DFT results

HNMe2 adsorbed on α-cristobalite SiO2(101) with 4.9 Cl per nm², coverage 0.61 × 10¹⁴ cm⁻², molecular state by rev-vdW-DF2//r²SCAN+rVV10 (remark: not checked against measurements) => E_ads (negative for stable adsorption) -0.29 eV
Al(C2H5)2(ads) → Al(C2H5)(ads) + C2H5(ads) on NiAl(100) with Al termination by harmonic transition-state theory on optB88-vdW//rev-vdW-DF2 (remark: the same calculation in rev-vdW-DF2 missed its lab check on barriers) => log10 of the forward rate constant in s⁻¹ at 200 °C 11.6, log10 of the forward rate constant in s⁻¹ at 300 °C 11.8, log10 of the forward rate constant in s⁻¹ at 400 °C 11.9, log10 of the reverse reaction rate per site in s⁻¹ at unit coverages and 300 °C 3.9
the reaction SiH3CH3* → CH3* + SiH3* on Si-terminated PtSi(011) (axes b < a < c) precovered with 15.8 Si per nm², 1.58 nm² cell by rev-vdW-DF2 (remark: the search may have missed a lower arrangement of the layer) => stretched C-Si bond length in the TS geometry (bond breaking) 2.24 Å, abs(ν_imag) at the TS, rigid slab 325 cm^-1, net Bader charge of the adsorbate at the transition state -0.08 e, zero-point energy correction to the forward activation energy -0.05 eV
reaction Ti(N(CH3)2)4(g) + 9/4 [AlH(CH3)2]2(g) → Al3Ti(s) + 3/2 Al(CH3)3(g) + 4 CH3NCH2(g) + 2 H2(g) + 9/2 CH4(g) by rev-vdW-DF2 (remark: this method missed its lab check, putting depositions too far uphill) => electronic contribution to the reaction energy 3.45 eV, reaction free energy at 200 °C with each gas at 1 bar -2.35 eV, reaction free energy at 300 °C with each gas at 1 bar -3.45 eV, reaction free energy at 400 °C with each gas at 1 bar -4.55 eV
short-circuited W(110)/Hf0.5Zr0.5O2(001)/W(110) capacitor with a polar Pca2_1 film, bcc tungsten constrained to the film's in-plane cell, ordered alloy 8 cationic layers thick held at -2% biaxial strain, one domain, sharp interfaces, polarization defined against the cubic fluorite parent by TASK on r²SCAN+rVV10 geometries (remark: not checked against measurements) => internal electric field along the film normal (positive along the polarization) 2.4 MV/cm
ordered AlSb0.75As0.25 (P-43m), platinum interstitial defect (Pt_i), alloy with an ordered atomic arrangement by r²SCAN+rVV10 => platinum Bader net charge at a total defect charge of +1 -1.50 e, platinum Bader net charge at a total defect charge of 0 -1.50 e
vacant O site near the boundary between HfO2 and GaAs(110), 0.8 Å into the amorphous HfO2 from interface 1, the upper (110) face of GaAs against HfO2, at a site bonded to 1 Ga + 2 Hf by HISS (remark: one site in one model; a lower structure may be missing; the same calculation in HSE06 missed its lab check) => defect effective U parameter centered on charge state +1 -0.09 eV
Zr-site co-substituted BaZrO3 perovskite (1 Sc + 1 Nb, 8-f.u. cell), lowest-energy configuration found, zero stress, SG C2/m, pseudocubic a ≤ b ≤ c, single-domain, 0 K, strain held fixed by r²SCAN+rVV10 with PBEsol's Born charges and ε∞ (remark: this method missed its lab check; its symmetry isn't settled) => mean static relative permittivity 62.5, static relative permittivity along the a axis 68.9, static κ along the b axis 68.9, εc(0) 49.7